## monoclinic RhSnTe (P2₁/c), (010) plane strained biaxially by -1.5%
r2SCANh results
calculated smallest direct gap: 0.815 eV